DFT results

YCuSn in P63mc, on the lattice of YAuSn by DFT-r2SCAN => calculated band gap 0.00 eV
K2Li4BiSb in Pmm2, uniaxial [001] strain of -2.25% by MACE-MPA-0 (machine-learned potential) => volume 28.4 A^3/atom
Ir3PtCu4 in P4/mmm, keeping the Ir3PtAl4 lattice by WC => calculated band gap 0.00 eV
Cu2ZnSiS2Te2 in C2 by DFT-PBEsol (remark: doubtful) => static dielectric constant 12.8